Computed values

## AgCu$_2$Sn (Amm2, orthorhombic), -1.5% biaxial strain in the (100) plane
PW91 results
density of states within about 0.2 eV of the Fermi level: 0.260 states/eV per atom